First-principles data

We ran r²SCAN on InZr4N2S (P-6m2) and found that its bulk modulus B0 is 156 GPa.
We ran r²SCAN+rVV10 on C8H10FeO4 (P-1) and found that its bulk modulus B0 is 18 GPa.
We ran r²SCAN on cadmium oxide (CdO) (P6_3/m) and found that its bulk modulus B0 is 83 GPa. When CdO (monteponite, Fm-3m) is measured, the bulk modulus is 148 GPa (isothermal).
When ordered ZnSnSb0.5As1.5 (C2) is calculated with r²SCAN+rVV10, the bulk modulus B0 is 60 GPa.
When Sr2AuAl (R3m) is calculated with r²SCAN+rVV10, the bulk modulus B0 is 24 GPa.
When AgAsSeO6 (P312) is calculated with r²SCAN, the bulk modulus B0 is 100 GPa.
When MgBe2N2 (P-3m1) is calculated with r²SCAN, the bulk modulus B0 is 198 GPa.
When UPd5Al2 (I4/mmm) is calculated with r²SCAN, the bulk modulus B0 is 149 GPa.